DFT results

SrZnCdF6 (space group P312), -1% biaxial strain in the (0001) plane by LDA → total energy per atom referenced to zero strain 0.911 meV per atom, mean in-plane normal stress in the tension-positive convention -0.792 GPa
HgZn3Se4 (space group P3m1) by Stillinger-Weber (force field) → V/N 24.0 Å3/atom
MgHg3RhNi (space group C2/m) by mBEEF → theoretical VBM–CBM gap 0.00 eV
Ca4N2ClI (space group R-3m) by PET-OMat-S (machine-learned potential) → V/N 21.2 Å3/atom